DFT results

Compound, Symmetry, System, Method, Remark, Volume [Å³/atom]
NiTaSi, "P-62m, No. 189", -, MACE-MPA-0 (machine-learned potential), -, 13.5
AlCuLa4, "P4/mmm, No. 123", -, BEEF-vdW, -, 30.0
ordered Cd0.25Hg0.375Zn0.375S, "P3m1, No. 156", -, PBEsol, -, 22.8
Sc2MnAuC, P4/mmm, at 4 GPa, PBEsol, not the ground state, 14.5